DFT results

formula; space group; system; method; remark; result
Al5P2As2Sb; R3m; -; DFT-LDA; -; average volume per atom 22.8 Å³ per atom
Ir3PtCu; R3m; at 2.5 GPa; SevenNet-l3i5 (machine-learned potential); -; average volume per atom 14.2 Å³ per atom
MgSc2SiS6; R-3, no. 148; -; DFT (PBEsol); -; enthalpy of formation -1.35 eV/atom
NiTa2Cl12; P-1, no. 2; uniaxially strained by -3.6% along [100]; HSE06 hybrid DFT; -; calculated VBM–CBM gap 3.55 eV
CoCuIn; I4mm; at 4 GPa; DFT (PBEsol); -; average volume per atom 13.3 Å³ per atom
Mg3STe2; Imm2; -; DFT (PBEsol); -; "hole effective mass mh* harmonically averaged over directions 0.685 m0; modulus of rigidity (Hill average) 13.46 GPa; polycrystalline Young's modulus (Hill) 36.49 GPa; ν_VRH 0.356; polycrystalline longitudinal elastic wave velocity vl 4.203 km/s"
MoSe2; C2/m, no. 12; -; PBEsol+DMFT; -; "largest lasting magnetic moment of any d shell in the paramagnetic regime 0.000 μB; maximum instantaneous local moment of a d shell 1.734 μB; QP mass enhancement 1.061"
AuPd3; Cmmm, no. 65; at 1.5 GPa; r2SCAN meta-GGA; -; "longest Au bond length in the first coordination shell 2.797 angstrom; dilatation ΔV/V -0.831 %"
B6NP4As; P3m1, no. 156; -; DFT (PBEsol); -; calculated VBM–CBM gap 0.15 eV
Sc6In2ON; P4/mmm, no. 123; -; r2SCAN meta-GGA; -; "density ρ 4.975 g/cc; ⟨dNN⟩ 2.402 angstrom; unit cell dimension a 4.455 angstrom; cell parameter along the c axis 8.904 angstrom; mean O-site bond distance (CN = 6) 2.235 angstrom"
AgAu2In; Cmc21, no. 36; -; HSE06 hybrid DFT; -; calculated VBM–CBM gap 0.00 eV
CdHg3Zn3S7; R3m, no. 160; -; Stillinger-Weber (force field); -; lowest zone-center optical phonon frequency (negative if imaginary) 26.64 cm-1
Sn3Pb3C4Ge2; Pmm2, no. 25; uniaxial [100] strain of -3%, laterally clamped; HSE06 hybrid DFT; -; mean density of states in a window of roughly ±0.4 eV centred on EF 0.097 states/eV per atom
Ca2Ni4AgSb3; P-4m2, no. 115; -; DFT (PBEsol); -; average volume per atom 18.6 Å³ per atom
KBe2BO3F2; R-3c, no. 167; shear strain of +4.5% between the [11-20] and [0001] directions; r2SCAN meta-GGA; -; "⟨dNN⟩ 1.585 angstrom; shortest center-to-vertex distance in the B coordination polyhedron 1.369 angstrom; longest B bond length in the first coordination shell 1.374 angstrom"
CsPo; Fm-3m, no. 225; -; DFT (PBEsol); -; "mean density of states in a window of roughly ±0.2 eV centred on EF 3.232 states/eV per atom; Fermi-surface average of vF 1.662 10⁵ m/s; ΔE relative to Pbam 501.5 meV per atom"
Pd6In2BiSb; P-6m2, no. 187; -; MACE-MPA-0 (machine-learned potential); -; average volume per atom 20.1 Å³ per atom
NaMg2AlSeS3; Cm, no. 8; biaxial ε∥ = +1%, (010) plane; DFT (PBEsol); doubtful; hole effective mass mh* harmonically averaged over directions 1.612 m0
Au5Si; C2/m, no. 12; -; SevenNet-l3i5 (machine-learned potential); -; lowest zone-center optical phonon frequency (negative if imaginary) 41.31 cm-1
LiLa2O3H; Immm, no. 71; -; MS-PBEl; -; hole effective mass mh* harmonically averaged over directions 0.975 m0
Ru3GaGe2; P6/mmm, no. 191; P6/mmm chemical order, 60% hetero-pairs; SCAN+rVV10; -; mean density of states in a window of roughly ±0.4 eV centred on EF 0.960 states/eV per atom
Rb3KCd2Pb2; Pm, no. 6; -; PET-OMAD-S (machine-learned potential); -; lowest zone-center optical phonon frequency (negative if imaginary) 33.47 cm-1
Sr2Cu3O5; Cmmm, no. 65; biaxial ε∥ = -2%, (010) plane; PBEsol+DMFT; -; "largest lasting magnetic moment of any d shell in the paramagnetic regime 0.316 μB; maximum instantaneous local moment of a d shell 0.902 μB; QP mass enhancement 2.840"
Sn4C3O; R-3m, no. 166; -; r2SCAN meta-GGA; -; calculated VBM–CBM gap 0.00 eV
MgNi2Zn3Si2; P3m1; -; r2SCAN meta-GGA; -; enthalpy of formation -0.24 eV/atom
Li2InGaSe4; I-42m, no. 121; -; HSE06 hybrid DFT; doubtful: it relaxed to a cell whose proportions differ from the given one's by over 8%; calculated VBM–CBM gap 2.27 eV
Bi3Se4; R-3m, no. 166; at 2 GPa; r2SCAN+D3(BJ); -; calculated VBM–CBM gap 0.00 eV
Ti2PdS6; P-1, no. 2; -; MS-B86bl; doubtful: it includes the strain energy of another functional's geometry; enthalpy of formation -0.80 eV/atom
YNiAu4; F-43m; on the lattice of YPdAu4; DFT-LDA; -; mean density of states in a window of roughly ±0.2 eV centred on EF 0.633 states/eV per atom
Ca4N2Se; Cmcm, no. 63; -; SevenNet-0 (machine-learned potential); -; "modulus of rigidity (Hill average) 32.17 GPa; polycrystalline Young's modulus (Hill) 81.79 GPa; ν_VRH 0.271; polycrystalline longitudinal elastic wave velocity vl 5.702 km/s; transverse wave speed cT in a polycrystalline solid 3.196 km/s; Debye characteristic temperature from elastic data 389.3 K"
Mo4V5CrCo2; C2/m, no. 12; -; DFT (PBEsol); -; B0 248 GPa
Sc3In2N5; Immm; -; BLYP; doubtful: it includes the strain energy of another functional's geometry; enthalpy of formation -0.91 eV/atom